With PBEsol, we obtain for ScZrTaO₆ (scandium zirconium tantalum oxide) (space group P4₂nm) (+0.75% [001]/[110] shear strain) a hole effective mass mh* harmonically averaged over directions of 2.034 m_e, an E(ε) − E(0) of 0.072 meV/atom and a tangential stress of 0.703 GPa.

With LDA, we obtain for CaGaSbS (space group R3m) (remark: doubtful) a hole effective mass mh* harmonically averaged over directions of 0.135 m_e.

With vdW-DF, we obtain for hafnium oxide (space group Pa3̄) (in the unit cell of PtO₂) (remark: doubtful) a hole effective mass mh* harmonically averaged over directions of 0.978 m_e.

Calculations on PbSnMgSe₃ (lead tin magnesium selenide) (space group P2₁/m) with r2SCAN yield a hole effective mass mh* harmonically averaged over directions of 0.405 m_e.

Calculations on Pb₃ZrHf₂O₉ (lead zirconium hafnium oxide) (space group Cm) with r2SCAN (remark: doubtful) yield a hole effective mass mh* harmonically averaged over directions of 0.844 m_e.

Calculations on Ga4CO4 (space group Cmc21) with PBEsol (remark: doubtful) yield a hole effective mass mh* harmonically averaged over directions of 0.791 m_e.

Calculations on Ca3MgMo4O16 (space group C2) (+1.5% shear strain between [001] and [010]) with PBEsol yield a hole effective mass mh* harmonically averaged over directions of 3.081 m_e, an E(ε) − E(0) of -0.155 meV/atom and a tangential stress of -0.196 GPa.

With TASK, we obtain for SrHOI (space group C2/m) (remark: doubtful) a hole effective mass mh* harmonically averaged over directions of 1.440 m_e.

With rVV10, we obtain for C₂H₈ClNOGe (space group P1̄) (at 1.5 GPa) a hole effective mass mh* harmonically averaged over directions of 2.712 m_e.

Calculations on W₂MoS₄Te₂ (space group Cm) with rev-vdW-DF2 yield a hole effective mass mh* harmonically averaged over directions of 0.904 m_e.

Calculations on Al₂SSe₂ (space group I4₁md) (-3.6% [110] uniaxial strain) with r2SCAN yield a hole effective mass mh* harmonically averaged over directions of 0.662 m_e, an E(ε) − E(0) of 1.484 meV/atom and a uniaxial stress (+ tensile, − compressive) of -0.456 GPa.

Calculations on AlAsO4 (space group P1) with r2SCAN (remark: doubtful) yield a hole effective mass mh* harmonically averaged over directions of 5.117 m_e.

Calculations on C₂HCl₅ (space group Pnma) with rVV10 yield a hole effective mass mh* harmonically averaged over directions of 3.123 m_e.

Calculations on CsVN₂ (cesium vanadium nitride) (space group Fd3̄m) with LDA (remark: doubtful) yield a hole effective mass mh* harmonically averaged over directions of 0.251 m_e.

With AM05, we obtain for Na₂AlH₅ (sodium aluminum hydride) (space group P4/mmm) a hole effective mass mh* harmonically averaged over directions of 0.921 m_e.

Calculations on MgCd4S2Se3 (space group R3m) with MGGAC yield a hole effective mass mh* harmonically averaged over directions of 0.451 m_e.